DFT results

r²SCAN gives MnScCr2Se6 (R3) a Mn 3d partial density of states at the Fermi level per eV per Mn atom of 0.57, a Sc 3d partial density of states at the Fermi level per eV per Sc atom of 0.18, a Cr 3d partial density of states at the Fermi level per eV per Cr atom of 0.29 and a Se 4p partial density of states at the Fermi level per eV per Se atom of 0.36.